DFT results

compound & space group & system & functional & result & expt. \\
\hline
In$_{2}$NP & P$\bar{4}$m2 & - & DFT-PBEsol & a-axis lattice constant 3.846 Å; unit-cell edge length c 5.414 Å; mass density 5.695 g/cm³; mean nearest-neighbor separation 2.294 Å & - \\
Ta3Mo & P4/mmm & -0.75% biaxial strain in the (001) plane & DFT (LDA) & mean atomic volume 16.6 Å³/atom & - \\
δ′-NbN & P6$_{3}$/mmc & - & DFT-PBEsol & ΔH$_{f}$ -1.23 eV per atom & NbN (phase not stated): formation enthalpy -236.4 kJ/mol (298.15 K) \\
NaLaHf$_{2}$O$_{6}$ & P4/mmm & - & MACE-MPA-0+D3(BJ) (machine-learned potential) & elastic constant C$_{44}$ 59.39 GPa; VRH Poisson's ratio 0.305; longitudinal wave speed c$_{L}$ in a polycrystal 6.175 km/s; transverse wave speed c$_{T}$ in a polycrystalline solid 3.270 km/s; θ$_{D}$^el 455.5 K & - \\